Calculations on the band of the O-H stretch of weakly hydrogen-bonded OH bonded to Si (the lower in wavenumber of 2 such; one mode per cell) at the reacting site after the step O-MoOCl3* + H2O → O-MoOCl2(OH)* + HCl (earlier: MoOCl4 binds at O-H and loses Cl as HCl) on OH-terminated α-cristobalite SiO2(101) with 4.9 single Si-OH groups per nm² (lateral cell size 1.6 nm²) with rev-vdW-DF2 (remark: not checked against measurements; the product may have lower forms) yield an IR intensity per cell from the dynamic dipole normal to the surface of 140 km/mol.